ditantalum nitride (P-3m1), H randomly substituted for N, 6.1 defects per 100 lattice sites, i.e. 18% of the N sublattice; r2SCAN on PBEsol geometries; density of states at the Fermi level 0.43 states/(eV atom)
NiSi2 (Fm-3m), randomly placed B atoms on Si sites, 12.1 per 100 lattice sites, or 18% of the Si sites; r2SCAN on PBEsol geometries; density of states at the Fermi level 0.17 states/(eV atom)
palladium monosilicide (Pnma), Pd randomly substituted for Si, 6.2 defects per 100 lattice sites, i.e. 12% of the Si sublattice; LDA on PBEsol geometries (remark: a cell changed shape, which a film might not allow); density of states at the Fermi level 0.29 states/(eV atom)
molybdenum disilicide (I4/mmm), randomly located nitrogen interstitial defects (N_i), 3.2 defects per 100 lattice sites; r2SCAN on PBEsol geometries; density of states at the Fermi level 0.10 states/(eV atom)
iridium (Fm-3m), Si randomly substituted for Ir, 2.9 defects per 100 lattice sites; LDA on PBEsol geometries; density of states at the Fermi level 0.87 states/(eV atom)
cobalt (P63/mmc), suspended (0001)-oriented film, 0.2 nm in thickness,, 1 monolayer; RPBE on rescaled PBEsol geometries; density of states at the Fermi level 2.06 states/(eV atom)
molybdenum phosphide (P-6m2), suspended (0001)-oriented film, 0.8 nm in thickness,, thickness 5 atomic layers, two Mo-terminated surfaces, plus an ordered top-side Cl adlayer, areal density 5.5 at./nm²; PBEsol + non-self-consistent spin-orbit coupling on rescaled r2SCAN geometries; density of states at the Fermi level (per atom of the conductor) 1.05 states/(eV atom)
tantalum carbide (Fm-3m), H randomly substituted for C, 5.8 defects per 100 lattice sites, i.e. 12% of the C sublattice; PBEsol; density of states at the Fermi level 0.29 states/(eV atom)